Computed values

compound  symmetry  system  theory  remark  result
monoclinic gallium(III) oxide  -  pair made of Li incorporated on the Ga sublattice and In incorporated on the Ga sublattice (LiGa–InGa), charge -1, spin 1/2, on the Ga site with 4 O at a mean 1.84 Å and the Ga site with 6 O at a mean 2.00 Å, about C1 symmetry, nucleus: O with 1 Ga at 1.98 Å, 1 Li at 2.00 Å and 1 In at 2.17 Å, with the most spin  PBEsol on HSE06 geometries  -  isotropic hyperfine interaction with the oxygen-17 nucleus -20.7 MHz; anisotropic ¹⁷O hyperfine coupling constant b (A∥ = a + 2b) -88.0 MHz; ¹⁷O C$_{Q}$ -7.88 MHz; spin density integrated over the atom's Voronoi cell 0.610 electrons
adsorbed W(CO)$_{6}$ on clean InP(110)  -  coverage 0.68 per nm², intact  RPBE-D3//r²SCAN+rVV10  the same calculation in r2SCAN+rVV10 missed its lab check  adsorption energy, negative when adsorption is favourable -0.46 eV
4H-SiC  P63mc  Be on Si's site next to P on C's site, in its lowest form at each charge  HSEsol  the spin is unsure; not checked against measurements  P$_{min}$ (q = +1, E$_{F}$ at VBM), lowest principal value of the elastic dipole tensor P$_{ij}$ (P > 0 for expansion) -1.5 eV; middle eigenvalue of the elastic dipole tensor, charge state +1, E$_{F}$ at the valence band maximum (positive for lattice expansion) 13.1 eV; P$_{1}$ in the +1 charge state for E$_{F}$ = E$_{v}$ (elastic dipole principal values ordered P$_{1}$ ≥ P$_{2}$ ≥ P$_{3}$, positive for dilatation of the crystal) 16.0 eV
one Rh adatom at the triangular-microfaceted B step of the Ir(111) surface  -  -  transition-state theory on RPBE with r²SCAN+rVV10's prefactor  the same calculation in r2SCAN+rVV10 missed its lab check on barriers  step-down hop rate per path at 25 °C 230000 s⁻¹; step-down hop rate per path at 100 °C 5.6e+06 s⁻¹; step-down hop rate per path at 250 °C 2.2e+08 s⁻¹; step-down hop rate per path at 400 °C 1.6e+09 s⁻¹
glassy TiSi$_{2}$O$_{6}$  -  reaction Si-O + NH3 → Si-NH2 + H-O of one molecule with one Si-O bond, at one 1.6 Å bond picked as typical, with the attacked Si bonded to 4 O, and the leaving O to 1 Si and 2 Ti at angles of 100° and 151° to the bond  r²SCAN+rVV10  this method missed its lab check on reaction energies; a learned potential made the glass; other bonds change too; the search is unsure in glasses with a metal; the attacked bond doesn't fully break; includes a lasting rearrangement of the glass  product-state energy with the free molecule plus empty glass as the zero of energy (negative = more stable) 0.50 eV
wurtzite ZnO, clean (10$\bar{1}$0) surface  -  ordered monolayer of the carboxylic acid C13H10O2 (R-COOH → RCOO* + H*, R = biphenyl-4-yl, H* on a surface anion), 3.98 molecules per nm², 2 per cell  rev-vdW-DF2  this kind of calculation missed its lab check  monolayer thickness (top atom of the uncoated surface to top atom of the molecules, excluding H) 9.4 Å
borophosphosilicate glass with three B and two P to 14 Si (modelled as Si28B6P4O75)  -  reaction P-O + HCl → P-Cl + H-O of one molecule with one P-O bond, at one 1.56 Å bond picked as typical, with the attacked P bonded to 4 O, and the leaving O to 1 P and 1 Si at an angle of 147° to the bond, with the molecule beside it, before it reacts  r²SCAN+rVV10  the glass is a bond-switching model  net atomic charge on the attacked P (Bader) 3.79 e; net atomic charge of the leaving O from Bader analysis -1.63 e; Bader charge on the Cl atom of the molecule -0.46 e; net atomic charge of the transferred H from Bader analysis 0.43 e
a Si vacancy near the interface of SiO2 on 4H-SiC(1-100)  -  5.6 Å into the 4H-SiC from interface 2, at a site bonded to 4 C  r2SCAN meta-GGA  one site in one model; the same calculation in HSE06 missed its lab check  effective U for charge state -2 0.40 eV; effective U for charge state -3 0.48 eV
Ta-doped β-Ga$_{2}$O$_{3}$ (C2/m, 8.33% of Ga sites substituted, 3.2×10²¹ cm⁻³)  -  periodic array of neutral dopants, site beside 6 O, at the undoped r2SCAN lattice, site symmetry m  r2SCAN meta-GGA  not checked against measurements; dopant states pin the Fermi level, so the carrier count is an estimate  Δ$_{SOC}$(E$_{F}$ − E$_{C}$) for the undoped host with rigid bands at the same electron concentration n -0.001 eV
adsorbed SiHCl$_{2}$ on CoSi(100) (mixed Co/Si termination, PF$_{3}$ precoverage 4.3 nm⁻²)  -  1.17 nm² cell  rev-vdW-DF2  this method missed its lab check on clean surfaces  E$_{form}$ (ref. HCl(g), SiH$_{4}$(g), H$_{2}$(g)) -2.36 eV; weakening of adsorption relative to the clean surface (positive if weaker) 0.75 eV
amorphous Ga-Zn oxide (Ga:Zn = 1:5)  -  O atom (neighbours Zn at 2.00 Å (which has 4 O), Zn at 2.01 Å (4 O), Zn at 2.03 Å (4 O), Zn at 2.07 Å (4 O)), defect-free, quenched sample 1, 1 eV broadening, energy scale calibrated to ZnO's measured peak  LAK with a full core hole on r²SCAN geometries  not checked against measurements; a learned potential made the glass  cross section at the 1st of 2 maxima in the O K-edge NEXAFS spectrum 1.20 Mb; O K-edge absorption cross section at the 2nd of 2 peaks 0.69 Mb
reaction Co(tmeda)Cl2* + Si* → Co(tmeda)Cl* + SiCl* on Si-terminated CoSi2(111) precovered with 16.1 Si per nm²  -  1.49 nm² cell, tmeda: tetramethylethylenediamine  rev-vdW-DF2  this method missed its lab check on clean surfaces' barriers; the barrier may be too low, as DFT didn't follow the whole path; the clean surface was searched harder than the layer; only an estimate, as no saddle converged; a reactant or product has no intact minimum; it binds differently on the clean surface  ΔΔE_TS (covered − clean, each vs. gas phase) 1.39 eV
MoF$_{5}$–F bond-breaking step MoF$_{6}$* → MoF$_{5}$* + F* on Si-terminated t-MoSi$_{2}$(112) with 3.2 N(CH$_{3}$)$_{2}$ nm⁻² preadsorbed  -  1.24 nm² cell  harmonic transition-state theory on r²SCAN+rVV10//rev-vdW-DF2  the same calculation in rev-vdW-DF2 missed its lab check on clean surfaces' barriers; the saddle is mainly another motion than the bond's breaking; may be too fast, as any rise to the separated fragments isn't counted  log10 of the rate constant of the forward reaction in s⁻¹ at 200 °C 6.1; log10 of the rate constant of the forward reaction in s⁻¹ at 300 °C 7.2; log10 of the rate constant of the forward reaction in s⁻¹ at 400 °C 7.9
CH$_{2}$NH adsorbate on Al/Cu-terminated η2-CuAl(001) slab (axes b < c < a)  -  -  rev-vdW-DF2  this method missed its lab check on binding energies  harmonic Gibbs free energy of adsorption at 10 Pa and 200 °C -0.83 eV; harmonic Gibbs free energy of adsorption at 10 Pa and 300 °C -0.56 eV; harmonic Gibbs free energy of adsorption at 10 Pa and 400 °C -0.29 eV
Si-centred dangling bond with mixed Si₂Ge back-bonding in HfO$_{2}$/SiO$_{2}$/Si$_{0.75}$Ge$_{0.25}$(001) strained to Si  -  0.4 Å into the Si0.75Ge0.25 from interface 1, the upper (001) face of Si0.75Ge0.25 against SiO2, total charge 0, reaction: Si-H + HF → Si-F + H2  HSE06 hybrid DFT  one path at one site in one model; the molecule starts bonded to another atom; not checked against measurements  relative energy of the initial configuration (zero: neutral passivated defect alone + gaseous HF) -0.84 eV
monoclinic hafnia  P2$_{1}$/c, #14  pair made of Y incorporated on the Hf sublattice and Sn incorporated on the Hf sublattice (YHf–SnHf), charge +1, spin 1, about C1 symmetry, nucleus: O with 3 Hf at 2.03 to 2.16 Å, 2.76 Å from the atom with the most spin  PBEsol on HSE06 geometries  -  isotropic hyperfine interaction with the oxygen-17 nucleus -2.35 MHz; anisotropic ¹⁷O hyperfine coupling constant b (A∥ = a + 2b) -6.14 MHz; ¹⁷O C$_{Q}$ -1.24 MHz; spin density integrated over the atom's Voronoi cell 0.078 electrons